{"formula": "α-Ga2O3", "case": "Sr on the Ga site", "xc": "DFT (r2SCAN)", "Bader charge on Sr for defect charge state q = +3 [e]": 1.60, "Bader charge on Sr for defect charge state q = -1 [e]": 1.55}
{"formula": "InAl3P4", "sg": "P-43m", "case": "Sr on Al's site, an ordered alloy", "xc": "DFT (r2SCAN)", "Bader charge on Sr for defect charge state q = 0 [e]": 1.42, "Bader charge on Sr for defect charge state q = -1 [e]": 1.41}
{"formula": "Al7GaN8", "sg": "Cm", "case": "Sr on the Ga site, alloy with an ordered atomic arrangement", "xc": "DFT (r2SCAN)", "Bader charge on Sr for defect charge state q = -1 [e]": 1.38}
{"formula": "SrF2(111)", "case": "top Sr atom (originally bonded to 7 F) carrying 2 CF3COO (the surface has 2 F fewer), 1.29 nm² cell", "xc": "r2SCAN+rVV10", "Sr Bader charge [e]": 1.71, "net Bader charge of all ligands [e]": -1.75, "outward displacement Δz of the strontium atom [Å]": 0.01, "length of the shortest bond between Sr and a surface atom [Å]": 2.42, "residual coordination number of the Sr atom to the surface": 5}